DFT results

Crystal	experiment	Method	Density [g cm⁻³]	Formation energy with respect to competing phases [meV per atom]	E_coh [eV/atom]
cubic spinel CdCr₂O₄	density 5790 kg/m³	r2SCAN	5.84	-32	4.90